Calculated properties

HfO$_{2}$ (polar orthorhombic Pca2₁) doped with Be on 3.12% of the cation sublattice and charge-balanced by vacancies on 1.56% of O sites, film orientation (111), biaxial strain -2%, one Hf$_{31}$BeO$_{63}$ SQS, switching path: uniform, via Pbcm, oxygen through the cation planes; r2SCAN+rVV10; saddle-point volume per cation site 31.76 Å^3; calculated energy gap (at the transition state) 3.72 eV
N at the Σ3(111)[1$\bar{1}$0] coherent twin boundary in fcc Ir, at interstitial sites, 3.12 atoms nm⁻² of solute; r2SCAN + Landauer transport (remark: this method missed its lab check on pure metals' clean boundaries; may not be converged); additional specific resistance due to the solute 0.231 fΩ m²; area-normalized resistance 0.329 fΩ m²; 1 − T̄ (T̄ = mean electron transmission probability) 38.3 %; ballistic Landauer conductance per unit area 1.165 ×10¹⁵ S/m²
4H-SiC, Pt$_{\mathrm{Si}}$ center, 4H polytype, charge 0, spin 1, on the hexagonal site of Si, about Cs symmetry, nucleus: C with 4 Si at 1.88 to 1.89 Å, 4.76 Å from the atom with the most spin; PBEsol on HSE06 geometries (remark: the ground state is unsure); ¹³C isotropic hyperfine parameter a$_{iso}$ 7.90 MHz; b(¹³C) (where A∥ = a + 2b) 1.36 MHz; spin density integrated over the atom's Voronoi cell 0.027 electrons
α-quartz SiO$_{2}$ (P3$_{2}$21), As$_{\mathrm{Si}}$-Zr$_{\mathrm{Si}}$ pair, total spin moment of 0 μB in the +1 charge state and 1 μB in the 0 charge state; r2SCAN (remark: one charge is never the lowest (negative U); one vibration describes it poorly; such barriers missed their lab check, and real ones can be far lower); classical hole-capture energy barrier from the crossing of the configuration-coordinate curves, initial charge 0 0.06 eV; Marcus barrier for hole capture in charge state 0 0.04 eV
amorphous In-Ga-Zn oxide (In:Ga:Zn = 3:2:1), O atom (bonded to 2 In, 1 Ga and 1 Zn; 2.77 Å from the defect) at an O vacancy (charge 0; the missing O was bonded to 2 In, 1 Ga and 1 Zn; nearest metals Ga at 1.5 Å, In at 2.1 Å, In at 2.6 Å, Zn at 2.9 Å and Zn at 3.0 Å); LAK on r2SCAN geometries (remark: such values missed their lab check; a learned potential made the glass); ¹⁷O quadrupolar coupling constant C_Q -3.66 MHz
HF$_{2}$⁻-mediated Si–O bond scission in the SiO$_{2}$ model cluster Si(OH)$_{2}$F-OSiH$_{3}$ in water, +1 explicit H2O, [etchant] = 1 M, associative route; DLPNO-CCSD(T)/CBS//B3LYP-D4 plus ωB97M-V/SMD solvation (remark: this method missed its lab check; with so few waters the separated reactants lie too high, so the etchant seems too reactive); relative Gibbs energy of the pre-reactive complex (25 °C, separated reactants as zero) 7.2 kJ/mol; Gibbs free energy of the first transition state (Si-F bond formation) relative to the separated reactants at 25 °C 22.4 kJ/mol; G(adduct intermediate) − G(separated reactants) at 25 °C 5.3 kJ/mol; free energy of the second transition state (Si–O bond breaking and hydrogen transfer) with respect to the isolated reactants at 25 °C 34.0 kJ/mol; G(product complex) − G(separated reactants) at 25 °C -19.3 kJ/mol
Sc in place of one Ru atom 3.9 Å below the stepped Ru(10-15) surface; rev-vdW-DF2; Δz of Sc from the topmost clean-surface atoms (positive outward) -3.82 angstrom; Sc displacement from the ideal lattice site 0.07 angstrom; Sc–Ru nearest-neighbour distance 2.67 angstrom; AIM atomic charge q_Sc 1.36 e; maximum relaxation distance of any host atom 0.14 angstrom
Nb on Ta's site in amorphous TaB2, mean over sites; PBEsol on r2SCAN geometries (remark: not checked against measurements; a learned potential made the glass; sites were chosen for an easy hop of the host's atom); E$_{b}$(solute–V_Ta), neighbouring pair, positive for attraction 0.01 eV; vacancy exchange barrier with a neighboring Ta vacancy 1.88 eV; vacancy-assisted diffusion activation energy measured from the Ta self-diffusion value (difference of migration barriers, less the binding to the vacancy) -0.10 eV
clean Mo(110), band of the antisymmetric deformation of CH3 bonded to three Mo (mixed with the umbrella of CH3 bonded to three Mo; the lower in wavenumber of 2 such; one mode per cell) at the reacting site after the step NMe2* → NMe* + CH3* (earlier: NMe2 is adsorbed alone), 1.1 nm² per periodic cell; rev-vdW-DF2 (remark: such values missed their lab check in r2SCAN+rVV10; the product may have lower forms); harmonic vibrational wavenumber ν̃ 1253 cm⁻¹
amorphous InGaZnO_x (In/Ga/Zn molar ratio 2/3/1), Ga atom (bonded to 4 O; 2.76 Å from the defect) at an O vacancy (charge +2; the missing O was bonded to 1 In and 2 Ga; nearest metals Ga at 2.2 Å, In at 2.2 Å, Ga at 2.8 Å, Zn at 3.0 Å and In at 3.1 Å); HSE06 on r2SCAN geometries (remark: such values missed their lab check; a learned potential made the glass); ⁷¹Ga quadrupole coupling constant (C_Q) 28.2 MHz
La substituting for Hf in a Mo(110)/monoclinic HfO$_{2}$(010)/Mo(110) stack, site in the monoclinic-phase HfO$_{2}$ film with 7 O bonds, 5.4 Å from the electrode's outermost plane at interface 1, 9.4×10¹³ cm⁻²; LAK (remark: one site in one model; not checked against measurements); formation energy at the electrode Fermi level, referenced to dhcp La and hcp Hf 1.37 eV
wurtzite AlN (P6$_{3}$mc), Ca$_{\mathrm{Al}}$-Si$_{\mathrm{Al}}$ pair, charge-state-specific ground-state geometry; r2SCAN (remark: not checked against measurements); lowest principal elastic dipole moment at charge 0 (positive sign: defect expands the lattice) 8.0 eV; second-largest principal component of the elastic dipole tensor for charge state 0 (positive if the defect expands the lattice) 11.7 eV; maximum eigenvalue of the elastic dipole tensor P$_{ij}$ for q = 0 (positive = expansive) 15.0 eV